* A15 IrNb3: LAK energy of formation -0.6 eV per atom
* CoOsZr2 (R-3m), ε_biax = +3% in the (110) plane, all other strains zero: r²SCAN (remark: not the ground state) net moment 0.0 μB per atom
* Mg4ZnS5 (R-3m): GGA-PBEsol mean electron mass 0.35 electron masses
* AuFePd3 (Cmcm): GGA-PBEsol density of states within about 0.2 eV of the Fermi level 0.687 states/eV per atom, spin polarisation near the Fermi level -52.14 %, shear modulus (Hill average) 64.25 GPa, Young's modulus (Hill average) 173.5 GPa, largest spin moment on one atom 3.302 μB, Poisson's ratio (Hill average) 0.350
* BiGe2Se3 (C2/m): HSE calculated smallest direct gap 0.785 eV
* AuCu3Sn4 (P-3m1), +1% uniaxial strain along [11-20]: r²SCAN mean transverse strain -0.387 %
* AlMg6Zn (Cmmm), ordered, space group P4/mmm: GGA-PBEsol volume 20 Å³ per atom
* CoCrO6Tl (P312), keeping the TlIrCrO6 lattice: r²SCAN mean distance from the Co site to its 6 nearest neighbours 1.895 Å
* PbSe8Si5 (C2/m): r2SCAN+rVV10 energy of formation -0.2 eV per atom
* As2PbSn (R3m), applied [11-20]–[1-100] shear of +2.4%: HSE12 calculated band gap 0.0 eV
* Ba3Cu2Mg2Sb4 (P-3m1): r²SCAN elastic constant C13 22.75 GPa, elastic constant C33 70.45 GPa, elastic constant C44 30.45 GPa, Poisson's ratio (Hill average) 0.220, longitudinal speed of sound in a polycrystal 3.973 km/s, transverse speed of sound in a polycrystal 2.382 km/s
* Mg2O7V2 (P-1), uniaxial [010] strain of +1%, laterally clamped: r2SCAN+rVV10 calculated smallest direct gap 3.117 eV